formula & case & functional & remark & result \\
\hline
monoclinic hafnium dioxide & Sr-on-Hf substitution complexed with a Nb-on-Hf substitution (SrHf–NbHf), charge -2, spin 1/2, about C1 symmetry, nucleus: O with 3 Hf at 2.06 to 2.31 Å and 1 Nb at 2.32 Å, 2.32 Å from the atom with the most spin & DD-PBE0 on HSE06 geometries & the sign means little, as η is near 1 & quadrupolar coupling constant χ of oxygen-17 1.13 MHz \\
corundum (aluminium oxide) & N-on-O substitution complexed with a Ca-on-Al substitution (NO–CaAl), charge +1, spin 1/2, about C1 symmetry, nucleus: O with 4 Al at 1.82 to 2.02 Å, 2.71 Å from the atom with the most spin & r2SCAN on HSE06 geometries & this charge is never the stable one & quadrupolar coupling constant χ of oxygen-17 2.62 MHz; Voronoi spin population of the atom 0.024 electrons \\